We ran r2SCAN with semicore states on an O atom (bonded to 2 In and 2 Ga at 1.90 to 2.46 Å) in amorphous In-Ga oxide (In:Ga = 2:1) (defect-free, quenched sample 2) (remark: such values missed their lab check; a learned potential made the glass) and found that its nuclear quadrupole coupling constant C_Q of ¹⁷O is -3.92 MHz.
When oxygen vacancy in amorphous In–Ga–O (In:Ga = 1:2) (180-atom sample no. 2) is calculated with HISS (remark: a learned potential made the glass; not checked against measurements; corrected for the glass's own relaxation), the energy separation EC − ET for the +2/0 transition between the lowest-energy sites of the two charge states is 0.39 eV.
We ran DD-RSH-CAM + a hydrogenic model with r2SCAN's band mass on silver in an interstitial position (Ag(i)) in Ge (remark: an unsure finite-size correction; a lower state may be missing; spin-orbit coupling matters here, and is left out; too shallow, from the light mass at Γ; less sure for a partly filled d or f shell; this method missed its lab check) and found that its ε(+1/0) − Ev is 0.71 eV and its Ec − ε(+1/0) is 0.00 eV.
When the mean spectrum of 8 random O atoms in amorphous 3:1:2 indium-gallium-zinc oxide (defect-free, quenched sample 3, 1 eV broadening, energy scale calibrated to ZnO's measured peak) is calculated with r2SCAN with half a core hole (remark: not checked against measurements; a learned potential made the glass), the O K-edge XANES peak height (absolute cross section, peak 1 of 2) is 0.95 Mb and the O K-edge XAS peak cross-section (peak 2 of 2) is 0.89 Mb.
When one Kr atom in low-density a-SiO2 (at one cell's lowest site, centred 3.35 Å from the nearest atom of the undisturbed glass, closest contact Kr to O 3.38 Å, at rest) is calculated with r2SCAN+rVV10 (remark: the glass is a bond-switching model), the highest harmonic vibrational wavenumber of the guest in the rigid glass is 50 1/cm, the ω_harm of the guest (2nd highest mode, fixed host) is 30 1/cm and the guest harm. vib. freq. (3rd highest, glass fixed) is 20 1/cm.
We ran transition-state theory on HSE06-D3(BJ)//r2SCAN+rVV10 on the reaction O-H* + Ru(dmbd)(CO)3 → O-Ru(CO)3(dmbd·H)* (Ru(dmbd)(CO)3 = tricarbonyl(2,3-dimethylbutadiene)ruthenium) on OH/NH-covered β-Si3N4(0001), with 6.0 OH nm⁻² and 6.0 NH nm⁻² (1.50 nm² cell, gas at 10 Pa) (remark: r2SCAN+rVV10 missed its lab check on sticking probabilities; the saddle may be that of another motion; the slab has a lower form) and found that its Arrhenius parameter Ea for the rate constant from the adsorbed state at 250 °C is 1.26 eV, its log k (base 10, k in s⁻¹) for the surface reaction from the adsorbed state at 250 °C is 0.4, its log10 of the reverse rate constant in s⁻¹ at 250 °C is 4.3 and its log10 of the forward rate per site in s⁻¹ at 250 °C, ignoring the reverse reaction is -8.3.
When the reaction acac* + H2O* → Hacac* + OH* on Rh(211) (Hacac: acetylacetone (enol), acac: acetylacetonate) is calculated with r2SCAN+rVV10//rev-vdW-DF2 (remark: the same calculation in rev-vdW-DF2 missed its lab check; the slab's lower magnetic state isn't used), the reaction barrier referenced to the separately adsorbed reactants is 0.31 eV.
When an isolated pair of neutral F and Te atoms (lowest electronic state found, positive if the Te end is positive) is calculated with scalar-relativistic r2SCAN, the dipole moment at a separation of 1.8 Å is 1.27 D.